Computed values

KLi2CeI6 (R3); r2SCAN+U; d_NN(Li–I): 2.96 angstrom; d_NN(Ce–I): 3.16 angstrom; d_NN(K–I): 3.41 angstrom
Na2YbNb2O7 (Imm2); r2SCAN; formation energy from the elements: -2.80 eV per atom
CoZrHfAs (#11); r2SCAN; formation energy from the elements: -0.80 eV per atom
Al2CuTi (#123); r2SCAN; real part of the dielectric constant at a wavelength of 633 nm: 4.4; ε″(633 nm): 15
CdIrLiH6 (#216); HSE06; calculated direct band gap: 5.21 eV; calculated band gap with SOC: 4.42 eV; calculated smallest same-k valence-to-conduction gap with SOC: 4.95 eV
Co3TaTi2 (#123); r2SCAN; average interband ε₂ between 800 and 2500 nm: 24
FeKAs2O7 (#2); r2SCAN+U; stiffness matrix element C11: 75.9 GPa; stiffness matrix element C12: 24.1 GPa; stiffness matrix element C13: 35.5 GPa; stiffness matrix element C22: 95.4 GPa; stiffness matrix element C23: 9.9 GPa; stiffness matrix element C33: 80.7 GPa
Zr4C2SbP (#187); r2SCAN; d_NN(Zr–C): 2.33 angstrom; d_NN(Zr–P): 2.67 angstrom; d_NN(Zr–Sb): 3.03 angstrom
La3SbP (#62); r2SCAN+rVV10; N_5d(E_F) of La in states/(eV·La atom): 0.68; N_4f(E_F) of La in states/(eV·La atom): 0.071; N_5s(E_F) of Sb in states/(eV·Sb atom): 0.005; N_5p(E_F) of Sb in states/(eV·Sb atom): 0.059; N_3p(E_F) of P in states/(eV·P atom): 0.068
CoNiPd2 (P4/mmm); r2SCAN; spontaneous magnetization: 0.80 T; spin polarisation P(E_F): -75 %
Rh2VNb5 (#115); r2SCAN; width of the energy range where the principal components of Re ε differ in sign: 0.00 eV; average interband ε₂ between 800 and 2500 nm: 70
UCs4Se4 (#121); r2SCAN+rVV10; EFG tensor eigenvalue V_zz for Cs: 6.52 ×10²¹ V/m²; EFG asymmetry parameter η at the Cs site: 0.31; magnitude of e²qQ/h at the Cs site: 0.540 MHz; highest ν_NQR(Cs): 0.115 MHz; EFG tensor eigenvalue V_zz for Se: -6.16 ×10²¹ V/m²; EFG asymmetry parameter η at the Se site: 0.51